Within r2SCAN+rVV10//rev-vdW-DF2, the reaction Zr(CH3O)(MeCp)2(CH3)* → Zr(CH3O)(MeCp)2* + CH3* on Al-terminated D023-ZrAl3(110) (remark: the same calculation in rev-vdW-DF2 missed its lab check) is found to have a reaction barrier measured from the adsorbed reactant of 0.48 eV and a transition-state level on the energy profile, with the gas-phase reactant as zero of -0.94 eV.

the surface reaction CH2CH(O)CCH* + O* ⟶ CHCCH(CH)O* + OH* on the Rh(100) slab was studied in harmonic transition-state theory on rev-vdW-DF2 (remark: this method missed its lab check on barriers), where its log₁₀(k1/s⁻¹), forward step, per site with θ = 1 for each adsorbed reactant, T = 200 °C equals 2.8, its log₁₀(k1/s⁻¹), forward step, per site with θ = 1 for each adsorbed reactant, T = 300 °C equals 4.5, its log₁₀(k1/s⁻¹), forward step, per site with θ = 1 for each adsorbed reactant, T = 400 °C equals 5.7 and its log10 kb (s⁻¹ per site, unit coverages) at 300 °C equals 4.2.